First-principles data

[hybrid DFT (HSE06)] luzonite Ga0.75Al0.25As, Au interstitial, alloy with an ordered atomic arrangement: dNN(Au–Ga) at q = +1 = 2.52 Å, dNN(Au–As) at q = -1 = 2.42 Å